crystal & symmetry & system & theory & remark & hole effective mass m_h* harmonically averaged over directions [m_e] \\
\hline
Cd5S2Se2Te & I-4m2 & - & DFT (r2SCAN) & doubtful & 0.293 \\
Cd3ZnTe3Se & Amm2 & - & GLLB-SC & - & 0.215 \\
InSe (indium monoselenide) & R3m & two-dimensional structure, 1-layer & DFT-LDA & - & 3.715 \\
LuVAs2Cl2 & Pm & - & vdW-DF-C09 & doubtful & 1.488 \\